We ran GW (G₀W₀@HSE06) on ZnBa2O3 (Immm, #71) (+1% axial strain in the [100] direction) and found that its calculated Eg (direct) is 2.291 eV. We ran DFT-PBEsol on B2 RuNb (remark: doubtful: the cell is unstable against strain in DFT) and found that its c11 is 158.1 GPa, its c12 is 304.4 GPa and its c44 is 77.71 GPa. When C7H10NO5P (P-1, #2) (2 GPa) is calculated with rVV10, the lowest zone-centre optic mode frequency (negative when imaginary) is 64.53 cm⁻¹. We ran DFT (LDA) on PtHfS4 (P1, #1) (6 GPa) and found that its direction-averaged hole mass mh (harmonic mean) is 0.651 m_0. We ran BEEF-vdW on Rh8HfCd3 (P3m1, #156) and found that its mean atomic volume is 16.7 A^3/atom. When Ga3PdLa2 (Fmmm, #69) is calculated with DFT-r2SCAN, the mean atomic volume is 23.5 A^3/atom. When CoMnB2 (Pmc2_1, #26) (8 GPa) is calculated with DFT-PBEsol, the distance from Co to its farthest first-shell neighbor is 2.118 Å and the (V − V0)/V0 is -2.486 %. We ran DFT (LDA) on double perovskite ReCdBa2O6 and found that its electronic density of states near the Fermi level (within about 0.2 eV) is 0.641 states/eV per atom, its degree of spin polarisation around EF is 23.99 % and its largest local magnetic moment (spin contribution) is 0.235 μB.